HSE06 on r2SCAN geometries predicts that a Zn atom (bonded to 4 O at 1.91 to 2.09 Å) in amorphous InGaZnO4 of low density (4.75 g/cm³) (defect-free, quenched sample 7) (remark: such values missed their lab check; a learned potential made the glass; the sign means little, as η is near 1) has a quadrupole coupling C_Q of ⁶⁷Zn of 24.8 MHz.